First-principles data

Within DFT-HSE06, Co3FeO16P4 (Pm) is found to have a computed min. direct gap of 2.85 eV.

Within DFT-r2SCAN, Au2O4Sc (C2/c) is found to have a computed min. direct gap of 0.69 eV and a computed band gap with SOC of 0.60 eV.

Within DFT-HSE06, TlAg2OsCl8 (P-1) is found to have a computed min. direct gap of 0.43 eV.

Within DFT-r2SCAN, Pt2SiSnTi2 (Pm) is found to have a computed min. direct gap of 1.00 eV and a computed band gap with SOC of 0.88 eV.

Within DFT-HSE06, Ge2K2O7Pb2 (P-3) is found to have a computed min. direct gap of 4.38 eV, a computed band gap with SOC of 4.05 eV and a computed lowest direct energy gap with spin–orbit effects of 4.32 eV.

MgO6RhY2 (R3) was studied in DFT-HSE06, where its computed min. direct gap equals 1.62 eV.

Li2FeGaO4 (P2/m) was studied in DFT-HSE06, where its computed min. direct gap equals 3.09 eV.

Within DFT-HSE06, B2H2In2Na2O18P4 (P21/c) is found to have a computed min. direct gap of 6.39 eV and a computed band gap with SOC of 6.39 eV.

ErKO2 (R-3m) was studied in DFT-HSE06 (remark: 4f levels left out), where its computed min. direct gap equals 5.69 eV.

Within DFT-HSE06, Ag2Cl6RbSb (R3) is found to have a computed min. direct gap of 4.02 eV, a computed band gap with SOC of 3.75 eV and a computed lowest direct energy gap with spin–orbit effects of 3.82 eV.

Within DFT-HSE06, AgBiO2 (P63/mmc) is found to have a computed min. direct gap of 2.69 eV, a computed band gap with SOC of 1.26 eV and a computed lowest direct energy gap with spin–orbit effects of 2.47 eV.

Ca3Cu2Mg2Sb4 (P-3m1) was studied in DFT-HSE06, where its computed min. direct gap equals 1.62 eV, its computed band gap with SOC equals 0.44 eV and its computed lowest direct energy gap with spin–orbit effects equals 1.45 eV.

Ti2I3Cl (Pmn21) was studied in DFT-HSE06, where its computed min. direct gap equals 2.63 eV and its computed band gap with SOC equals 2.48 eV.

Ba3Cl4Li2O7V2 (C2/m) was studied in DFT-r2SCAN, where its computed min. direct gap equals 3.54 eV.

Within DFT-HSE06, ErN3Tb2 (P-3m1) (remark: 4f levels left out) is found to have a computed min. direct gap of 1.25 eV.

Within DFT-HSE06, Rb2AuBr5 (I4mm) is found to have a computed min. direct gap of 1.52 eV, a computed band gap with SOC of 1.45 eV and a computed lowest direct energy gap with spin–orbit effects of 1.52 eV.

low-temperature argyrodite Ag9GaSe6 was studied in DFT-HSE06, where its computed min. direct gap equals 0.66 eV.

Within r²SCAN+rVV10, As2CaU (R-3m) is found to have a computed min. direct gap of 0.21 eV and a computed band gap with SOC of 0.06 eV.

C12H12N2O2S2Zn (Fdd2) was studied in DFT-HSE06, where its computed min. direct gap equals 3.08 eV and its computed band gap with SOC equals 3.08 eV.

Ca2FeO4 (Pbam) was studied in DFT-HSE06, where its computed min. direct gap equals 0.91 eV.

Within DFT-HSE06, Ag2AlF5 (Cmcm) is found to have a computed min. direct gap of 3.74 eV and a computed band gap with SOC of 3.65 eV.

CeCoKS3 (Cmcm) was studied in DFT-HSE06, where its computed min. direct gap equals 1.20 eV.

Within DFT-HSE06, As2CaMnO7 (P21/c) is found to have a computed min. direct gap of 3.60 eV.

HPRbSe3 (C2/m) was studied in DFT-HSE06, where its computed min. direct gap equals 2.00 eV and its computed band gap with SOC equals 1.98 eV.

CaCsF4K (I4mm) was studied in DFT-HSE06, where its computed min. direct gap equals 8.08 eV and its computed band gap with SOC equals 8.03 eV.

Au2BaGeS3Se (P1) was studied in DFT-HSE06, where its computed min. direct gap equals 1.57 eV, its computed band gap with SOC equals 1.44 eV and its computed lowest direct energy gap with spin–orbit effects equals 1.54 eV.

SrEuI4 (P2/m) was studied in DFT-HSE06, where its computed min. direct gap equals 3.20 eV and its computed band gap with SOC equals 2.91 eV.

Sr4WN4Cl2 (P21/m) was studied in DFT-HSE06, where its computed min. direct gap equals 3.22 eV, its computed band gap with SOC equals 3.22 eV and its computed lowest direct energy gap with spin–orbit effects equals 3.22 eV.

Ba2HfS6Ti (Fm-3m) was studied in DFT-HSE06, where its computed min. direct gap equals 0.80 eV, its computed band gap with SOC equals 0.75 eV and its computed lowest direct energy gap with spin–orbit effects equals 0.75 eV.

Within DFT-r2SCAN, Cu5S4Sc (Immm) is found to have a computed min. direct gap of 0.64 eV.

Within DFT-HSE06, H4N2TeZn (P21) is found to have a computed min. direct gap of 3.37 eV, a computed band gap with SOC of 3.28 eV and a computed lowest direct energy gap with spin–orbit effects of 3.28 eV.

Within DFT-HSE06, As2GeTe4 (R-3m) is found to have a computed min. direct gap of 0.67 eV, a computed band gap with SOC of 0.26 eV and a computed lowest direct energy gap with spin–orbit effects of 0.42 eV.